compound & symmetry & theory & result \\
\hline
Ba2PdPt3Ga4 & P-4m2 & r2SCAN meta-GGA & Ba 5p orbital occupancy per atom 5.9; barycentre of the filled part of the Ba 5p band referenced to the Fermi energy -13.31 eV; Pd 4d orbital occupancy per atom 9.4; barycentre of the filled part of the Pd 4d band referenced to the Fermi energy -3.24 eV; Pt 5d orbital occupancy per atom 9.1; barycentre of the filled part of the Pt 5d band referenced to the Fermi energy -3.33 eV \\
V$_{3}$Mo$_{6}$Cr$_{2}$ & C2/m, #12 & r2SCAN meta-GGA & V 3d orbital occupancy per atom 3.9; barycentre of the filled part of the V 3d band referenced to the Fermi energy -1.62 eV; Mo 4d orbital occupancy per atom 5.3; barycentre of the filled part of the Mo 4d band referenced to the Fermi energy -2.58 eV; Cr 3d orbital occupancy per atom 5.0; barycentre of the filled part of the Cr 3d band referenced to the Fermi energy -1.98 eV \\
Mg$_{4}$NiPtIn$_{2}$ & P-6m2, #187 & r2SCAN meta-GGA & In 5p orbital occupancy per atom 3.0; barycentre of the filled part of the In 5p band referenced to the Fermi energy -2.77 eV \\
InF3 & Pnma & r2SCAN meta-GGA & In 5s orbital occupancy per atom 0.4; normalized first moment of the occupied In 5s projected density of states about the VBM -3.88 eV; In 5p orbital occupancy per atom 0.5; normalized first moment of the occupied In 5p projected density of states about the VBM -2.02 eV; F 2p orbital occupancy per atom 5.6; normalized first moment of the occupied F 2p projected density of states about the VBM -0.97 eV \\
AgRhSe$_{4}$ & P2/m, #10 & r2SCAN meta-GGA & Ag 4d orbital occupancy per atom 9.5; barycentre of the filled part of the Ag 4d band referenced to the Fermi energy -4.97 eV; Rh 4d orbital occupancy per atom 7.9; barycentre of the filled part of the Rh 4d band referenced to the Fermi energy -2.90 eV; Se 4p orbital occupancy per atom 4.3; barycentre of the filled part of the Se 4p band referenced to the Fermi energy -3.41 eV \\
TaPd$_{8}$ & I4/mmm, #139 & r2SCAN meta-GGA & Ta 5d orbital occupancy per atom 3.5; barycentre of the filled part of the Ta 5d band referenced to the Fermi energy -3.47 eV; Pd 4d orbital occupancy per atom 9.3; barycentre of the filled part of the Pd 4d band referenced to the Fermi energy -2.84 eV \\
La$_{2}$Ni$_{2}$Ga & Immm, #71 & r2SCAN meta-GGA & La 5d orbital occupancy per atom 2.3; barycentre of the filled part of the La 5d band referenced to the Fermi energy -2.10 eV; La 4f orbital occupancy per atom 0.2; barycentre of the filled part of the La 4f band referenced to the Fermi energy -1.46 eV; Ni 3d orbital occupancy per atom 8.9; barycentre of the filled part of the Ni 3d band referenced to the Fermi energy -1.80 eV \\
Zr5In2Ge2 & Cmce & r2SCAN meta-GGA & Ge 4s orbital occupancy per atom 1.3; barycentre of the filled part of the Ge 4s band referenced to the Fermi energy -9.13 eV; Ge 4p orbital occupancy per atom 3.0; barycentre of the filled part of the Ge 4p band referenced to the Fermi energy -3.07 eV \\
Y$_{3}$RuIr$_{2}$ & P-3m1, #164 & r2SCAN meta-GGA & Y 4d orbital occupancy per atom 2.1; barycentre of the filled part of the Y 4d band referenced to the Fermi energy -2.38 eV; Ru 4d orbital occupancy per atom 7.5; barycentre of the filled part of the Ru 4d band referenced to the Fermi energy -1.54 eV; Ir 5d orbital occupancy per atom 8.1; barycentre of the filled part of the Ir 5d band referenced to the Fermi energy -2.40 eV \\
Y$_{2}$RhIrZn & Imm2, #44 & r2SCAN meta-GGA & Y 4d orbital occupancy per atom 2.0; barycentre of the filled part of the Y 4d band referenced to the Fermi energy -2.55 eV; Rh 4d orbital occupancy per atom 8.5; barycentre of the filled part of the Rh 4d band referenced to the Fermi energy -2.38 eV; Ir 5d orbital occupancy per atom 8.2; barycentre of the filled part of the Ir 5d band referenced to the Fermi energy -2.54 eV \\
SrPd$_{2}$SiAs & I4mm, #107 & r2SCAN meta-GGA & Pd 4d orbital occupancy per atom 9.4; barycentre of the filled part of the Pd 4d band referenced to the Fermi energy -3.40 eV; Si 3p orbital occupancy per atom 2.9; barycentre of the filled part of the Si 3p band referenced to the Fermi energy -3.51 eV; As 4s orbital occupancy per atom 1.6; barycentre of the filled part of the As 4s band referenced to the Fermi energy -11.37 eV \\
KZnMnCl5 & C2/c & r2SCAN+U+rVV10 & Cl 3p orbital occupancy per atom 5.7; normalized first moment of the occupied Cl 3p projected density of states about the VBM -2.13 eV \\
VHP2O7 & P21 & r2SCAN+U & V 3d orbital occupancy per atom 3.0; normalized first moment of the occupied V 3d projected density of states about the VBM -2.34 eV; H 1s orbital occupancy per atom 0.3; normalized first moment of the occupied H 1s projected density of states about the VBM -9.75 eV; P 3p orbital occupancy per atom 1.1; normalized first moment of the occupied P 3p projected density of states about the VBM -7.31 eV \\
Tb(SO$_{4}$)F·H$_{2}$O & P2$_{1}$/c, #14 & r2SCAN meta-GGA & Tb 5d orbital occupancy per atom 1.1; normalized first moment of the occupied Tb 5d projected density of states about the VBM -3.61 eV; H 1s orbital occupancy per atom 0.4; normalized first moment of the occupied H 1s projected density of states about the VBM -6.34 eV; S 3p orbital occupancy per atom 1.2; normalized first moment of the occupied S 3p projected density of states about the VBM -6.02 eV \\
Ba2NdMoO6 & C2/m & r2SCAN+U & O 2p orbital occupancy per atom 5.0; normalized first moment of the occupied O 2p projected density of states about the VBM -3.28 eV \\
Sc4TiGa5 & P4/mmm & r2SCAN meta-GGA & Ga 4p orbital occupancy per atom 2.4; barycentre of the filled part of the Ga 4p band referenced to the Fermi energy -2.93 eV \\